Simulation summary

Calculations on Al5C3N in P63mc, #186 (uniaxially strained by +0.5% along [11-20]) with PBEsol yield an energy relative to the unstrained cell of 0.250 meV/atom and a uniaxial stress, positive in tension of 1.409 GPa.

Calculations on NiO6SrTe in P312, #149 ((0001) biaxial strain, ε = +1.2%) with PBEsol yield an energy relative to the unstrained cell of 3.071 meV/atom and a mean in-plane stress, positive in tension of 3.092 GPa.

With PBEsol, we obtain for Cs2RbRhF6 in R-3 (+0.75% shear strain between [11-20] and [0001]) an energy relative to the unstrained cell of 0.064 meV/atom and a shear stress of 0.167 GPa.

With r2SCAN, we obtain for epsilon1-copper germanide ((001) biaxial strain, ε = +1.5%) (remark: doubtful) an energy relative to the unstrained cell of 2.915 meV/atom.

Calculations on B4N2PAs in R3m (-1.5% uniaxial strain along [0001], other dimensions held) with GFN1-xTB (tight binding) yield an energy relative to the unstrained cell of 3.775 meV/atom and a uniaxial stress, positive in tension of -8.824 GPa.

With r2SCAN, we obtain for Cd4MgSe5 in R3m, #160 ((0001) biaxial strain, ε = +1.2%) an energy relative to the unstrained cell of 2.189 meV/atom and a mean in-plane stress, positive in tension of 1.020 GPa.

Calculations on AlN3Sc2 in P-3m1, #164 ((0001) biaxial strain, ε = -1.5%) with PBEsol yield an energy relative to the unstrained cell of 8.070 meV/atom and a mean in-plane stress, positive in tension of -8.563 GPa.

With r2SCAN, we obtain for As3Ga5PSb in R3m, #160 (uniaxially strained by +1.5% along [11-20]) an energy relative to the unstrained cell of 1.851 meV/atom and a uniaxial stress, positive in tension of 1.655 GPa.

Calculations on CdMg2O4Zn in P-4m2, #115 (uniaxial ε_[001] = +1%, ε_⊥ = 0) with r2SCAN yield an energy relative to the unstrained cell of 0.586 meV/atom and a uniaxial stress, positive in tension of 1.466 GPa.

Calculations on Cu2GaInTe4 in I-42m, #121 ((001) biaxial strain, ε = +0.5%) with N12 yield an energy relative to the unstrained cell of 0.201 meV/atom and a mean in-plane stress, positive in tension of 0.310 GPa.

Calculations on PtS2 (platinum disulfide) in P63mc, #186 ((0001) biaxial strain, ε = +0.8%) with LDA yield an energy relative to the unstrained cell of 1.577 meV/atom and a mean in-plane stress, positive in tension of 1.802 GPa.

With PET-OMat-S (machine-learned potential), we obtain for Ir4Ni in R-3m, #166 ((0001) biaxial strain, ε = -3%) an energy relative to the unstrained cell of 58.52 meV/atom and a mean in-plane stress, positive in tension of -24.21 GPa.

With r2SCAN+D3(BJ), we obtain for RbBrF2 in R-3m (-1.5% biaxial strain in the (0001) plane) an energy relative to the unstrained cell of 0.654 meV/atom and a mean in-plane stress, positive in tension of -0.261 GPa.

Calculations on β1-AlCu3 (uniaxially strained by +2% along [001]) with mBEEF (remark: doubtful: the k-mesh, or the interpolation on it, may be too coarse) yield an energy relative to the unstrained cell of 0.224 meV/atom and a uniaxial stress, positive in tension of -0.413 GPa.

With r2SCAN-L, we obtain for BeO (beryllium oxide) in P42/mnm, #136 (uniaxially strained by -1% along [001]) an energy relative to the unstrained cell of 1.106 meV/atom and a uniaxial stress, positive in tension of -4.316 GPa.

Calculations on Ag2Br6PbSn in Cm, #8 ((001) biaxial strain, ε = -1%) with LDA yield an energy relative to the unstrained cell of 0.569 meV/atom and a mean in-plane stress, positive in tension of -0.274 GPa.